Calculated properties

* the reaction cyclo[CH(SiCl2)CHCHCHCH]* → (Cp)* + SiCl2* on Si-terminated C54-TiSi2(111): r²SCAN+rVV10//rev-vdW-DF2 (remark: not checked against measurements; the surface itself rearranges) Δ_rE for separately adsorbed species -0.10 eV
* clean molybdenum (110) surface, reaction MoOF4 → MoOF3* + F* at a full inhibitor layer of aniline (bound by aniline → C6H6N* + ½ H2; 2.6 per nm²), 1.54 nm² periodic slab model: r²SCAN+rVV10 (remark: not checked against measurements; the inhibitors move aside, over an unknown barrier) reaction energy before product desorption, relative to the separated reactants -1.64 eV
* TiN(111), with a full layer of NH in the places of the next N, reaction N-H* + MoO2Cl2 → N-MoO2Cl* + HCl (first ligand exchange), 0.93 nm² cell: r²SCAN+rVV10 (remark: not checked against measurements; other bonds change too) ΔE_rxn from the separated reactants to the adsorbed products, prior to desorption -1.24 eV
* the reaction cyclo[CH2CH2CH2CH2CH2CH2CH2CH2]* → cyclo[CH2CH2CH2CH2CH2CH2CH2CH]* + H* on Si-terminated PtSi(011) (axes b < a < c): RPBE//rev-vdW-DF2 (remark: not checked against measurements) Δ_rE for separately adsorbed species -0.89 eV
* the reaction CCCHCHCCC* → CCHCHCC* + C2* on Ru(0001): r²SCAN+rVV10//rev-vdW-DF2 (remark: not checked against measurements) Δ_rE for separately adsorbed species -0.19 eV
* the reaction CFCO* → CCO* + F* on Cu(111): rev-vdW-DF2 (remark: not checked against measurements) Δ_rE for separately adsorbed species -1.49 eV
* the reaction WBr2* → WBr* + Br* on Si-terminated tetragonal WSi2(112): optB88-vdW//rev-vdW-DF2 (remark: this method puts whole depositions too far uphill) Δ_rE for separately adsorbed species -0.31 eV
* reaction Ni(iPr-amd)* → Ni* + iPr-amd* on Ni-terminated δ-Ni2Si(100) (axes b < a < c), iPr-amd: N,N'-diisopropylacetamidinate: r²SCAN+rVV10//rev-vdW-DF2 (remark: this method puts whole depositions too far uphill) Δ_rE for separately adsorbed species 0.20 eV
* clean tungsten (110) surface, reaction Mo(cht)(CO)3 → C10H7MoO3* + H* (by C-H scission; Mo(cht)(CO)3 = tricarbonyl(cycloheptatriene)molybdenum) at a full inhibitor layer of 3-hexyne (bound by hexyne → C6H9* + ½ H2; 3.4 per nm²), less one molecule per cell,, 1.48 nm² periodic slab model: r²SCAN+rVV10 (remark: not checked against measurements; no path to this product was searched; other bonds change too) reaction energy before product desorption, relative to the separated reactants -3.52 eV
* surface reaction Ti(CH₃CH(CH₂)CH₃)Br₃(ads) → Ti(CH₃C(CH₂)CH₃)Br₃(ads) + H(ads) on Al-terminated Al₃Ti(110): optB88-vdW//rev-vdW-DF2 (remark: this method puts whole depositions too far uphill) Δ_rE for separately adsorbed species 0.44 eV
* hydrogenated amorphous silicon carbonitride (SiCN:H) with 39% H (modelled as Si36N22C28H54), reaction Si-C + NH3 → Si-NH2 + H-C of one molecule with one Si-C bond, at one 1.96 Å bond picked for a low transition state, with the attacked Si bonded to 1 N and 3 C, and the leaving C to 1 H and 3 Si at angles of 102°, 111° and 121° to the bond: rev-vdW-DF2 on r²SCAN+rVV10 geometries (remark: the same calculation in r2SCAN+rVV10 missed its lab check on reaction energies; the glass is a bond-switching model) overall reaction energy from the free gas molecule and guest-free glass to the product (negative if downhill) -0.59 eV
* amorphous SiO₂ with 4.1 OH/nm², reaction O-H* + Si2H6 → O-SiH2(SiH3)* + H2, 1.45 nm² periodic slab model: rev-vdW-DF2//r²SCAN+rVV10 (remark: not checked against measurements; one patch of a glass that a learned potential made; the slab has a lower form) reaction energy before product desorption, relative to the separated reactants -1.03 eV, net reaction energy with reactants and products at infinite separation -0.98 eV, desorption energy of the gaseous by-product 0.04 eV
* reaction CH3CH(CH3)NCH(O)CHNCH(CH3)CH3* → iPr-dad* + O* on Ni(111), iPr-dad: 1,4-diisopropyl-1,4-diazabutadiene: RPBE//rev-vdW-DF2 (remark: not checked against measurements) Δ_rE for separately adsorbed species -0.96 eV
* amorphous Al2O3 with 7.2 OH per nm², reaction O-H* + MoO2Cl2 → O-MoO2Cl* + HCl at a full inhibitor layer of CF3COOH (bound by CF3COOH + OH* → C2O2F3* + H2O; 3.6 per nm²), 1.11 nm² cell: optB88-vdW//r²SCAN+rVV10 (remark: not checked against measurements; one patch of a glass that a learned potential made; other bonds change too; the slab has a lower form) reaction energy before product desorption, relative to the separated reactants -0.15 eV, net reaction energy with reactants and products at infinite separation 0.14 eV
* the reaction Rh(cyclo[CCHCHCHCH])(CO)2* → Rh(CO)2* + cyclo[CCHCHCHCH]* on Rh(111): RPBE//rev-vdW-DF2 (remark: this method puts whole depositions too far uphill; a ligand is bound by another atom than usual) Δ_rE for separately adsorbed species 0.62 eV
* CH₃CH₂C* dissociation to CH₃CHC* and H* on the Mo/N termination of β-Mo₂N(001): RPBE//rev-vdW-DF2 (remark: not checked against measurements) Δ_rE for separately adsorbed species -0.09 eV